Calculated properties

## orthorhombic ordered Si₀.₁₂₅Ge₀.₈₇₅ in Pmm2, no. 25, +0.5% equibiaxial strain in (001)
Tersoff (force field) results
strain energy: 0.612 meV per atom
average in-plane stress (tensile positive): 0.876 GPa